| crystal | space group | case | theory | result |
|---|---|---|---|---|
| (C3H7N)(C2N2S4) | P1 | - | r2SCAN+D4 | calculated least direct gap 2.11 eV |
| Tl2SiTeO6 | R3, No. 146 | - | r2SCAN+rVV10 | formation energy -1.6 eV per atom |
| Li4ZrS4 | C2/m, No. 12 | - | r2SCAN | formation energy -1.6 eV per atom |
| NaCaIr2As2 | P21, No. 4 | NSP calculation | r2SCAN | density 7.86 g/cm³; cohesive energy 4.43 eV/atom; states at Fermi level 0.34 per eV per atom |
| MnO2 | Pbcn, No. 60 | - | r2SCAN | shear modulus 146.4 GPa; Young's modulus 365 GPa |
| RbBaFe2O3N | P-1 | - | r2SCAN | calculated least direct gap 2.09 eV |
| SrMgH4 | Cmc21, No. 36 | - | HSE06 | calculated least direct gap 4.26 eV |
| BaLa2S4 | I-42d, No. 122 | - | r2SCAN | bulk modulus 61 GPa |
| Cs2SiSe4 | C2/m, No. 12 | - | PBE | density 3.76 g/cm³; energy above competing phases -16 meV/atom; cohesive energy 3.25 eV/atom |
| AlP2 | Pa-3, No. 205 | - | r2SCAN | density 2.80 g/cm³; energy above competing phases 235 meV/atom; cohesive energy 3.72 eV/atom; states at Fermi level 0.46 per eV per atom |
| NaBiP2S6 | R3, No. 146 | - | r2SCAN+rVV10 | formation energy -0.6 eV per atom |
| Ba2Ni3Sb4 | Ibam, No. 72 | - | r2SCAN+rVV10 | volume 25 Å³ per atom |